Computed values

Ni3 Sb4 (C2/m)
functional: DFT (r2SCAN)
d_avg (Sb site to first-shell neighbours): 2.722 Å

Cs1 N4 Rb1 V2 (F4̄3m), -3.6% (001) biaxial strain, out-of-plane dimension fixed
functional: PET-OMat-S (machine-learned potential)
E(ε) − E(0): 35.92 meV/atom
mean in-plane stress σ_∥ (positive = tensile): -9.335 GPa

Au1 Ti4 (Fmmm)
functional: PET-OMat-S (machine-learned potential)
average volume per atom: 17.2 Å3/atom

Fe1 La2 O4 (I4/mmm)
functional: r²SCAN-L
mean density of states in a window of roughly ±0.4 eV centred on E_F: 0.329 states/eV per atom
near-E_F spin polarization: -50.94 %
largest single-site spin moment (m_max): 2.498 Bohr magnetons

Fe1 Ge2 (I4/mcm)
functional: rVV10
average volume per atom: 14.9 Å3/atom

Ni1 P2 Si1 (Ima2)
functional: PET-OMat-S (machine-learned potential)
heat of formation: -0.25 eV per atom

C₄₄H₃₄N₂O₆ (P1̄)
functional: rVV10
remark: doubtful
electron band mass: 3.81 m_0

Y3TlC (Pm-3m), on the lattice of Sc3TlC
functional: DFT (r2SCAN)
bulk modulus B: 186 GPa

Cl6 Cs1 In1 Zn1 (P312)
functional: PBEsol+D3
remark: doubtful
m_h* (harmonic average over directions): 2.865 m_0

Fe8 Mn1 Ni1 (P3m1)
functional: PET-OMat-S (machine-learned potential)
heat of formation: 0.05 eV per atom

Be3 Hg1 S4 (P4̄3m), in the unit cell of Be₃HgSe₄
functional: DFT (PBEsol)
bulk modulus B: 41 GPa

Hg3 Se3 Te4 Zn4 (R3m), under biaxial strain of +2% in the (0001) plane
functional: SevenNet-0 (machine-learned potential)
E(ε) − E(0): 4.459 meV/atom
mean in-plane stress σ_∥ (positive = tensile): 1.181 GPa